* Cu (Fm3̄m, #225), substitutional Rh-F pair (both on Cu sites), supercell of 108 sites, relaxed pair distance 4.33 Å, unrelaxed 4.37 Å, 1 shared host neighbour: r²SCAN closest F-Cu contact 2.22 Å, displacement of F from the ideal lattice site 0.41 Å